With r2SCAN, we obtain for Ni vacancy hopping along the symmetric Σ3 (111)[1-10] tilt boundary in CsCl-structure NiAl (remark: not checked against measurements) a defect formation energy at the boundary minus that of the same defect in bulk NiAl of -0.20 eV.